Calculated properties

Task: estimate the PBEsol result for β-silver cadmium iodide in I-42m (biaxial ε∥ = +2.4%, (100) plane) (remark: without LO-TO splitting).
Answer: highest zone-center phonon 142 cm-1

Task: estimate the AM05 result for Mg2TiGeO6 in R3.
Answer: hole mass (harmonic mean over directions) 1.590 m_e and energy of mixing from MgTiO3 and MgGeO3 in the R-3 structure 26.58 meV/atom

Task: estimate the SevenNet-0 (machine-learned potential) result for WZr2TiN2 in Amm2.
Answer: formation energy -0.91 eV/atom

Task: estimate the PET-OMat-S+D3(BJ) (machine-learned potential) result for YAgTe2 in P2/m.
Answer: bulk modulus 39 GPa

Task: estimate the PBEsol result for BaAuIn3 in I4mm.
Answer: density of states within about 0.2 eV of the Fermi level 0.399 states/eV per atom, shear modulus (Hill average) 22.12 GPa, Young's modulus (Hill average) 58.30 GPa, elastic constant C11 84.30 GPa, elastic constant C12 20.74 GPa and elastic constant C13 49.71 GPa

Q: What does PBEsol give for BeAu2I3Br in Cm?
A: The formation energy is -0.39 eV/atom.

Task: estimate the r²SCAN result for Ag2TlBiCl6 in R3.
Answer: volume 28.4 Å³/atom

Task: estimate the HSE06 result for Mg4ZnSn in P4/mmm.
Answer: density of states within about 0.2 eV of the Fermi level 0.293 states/eV per atom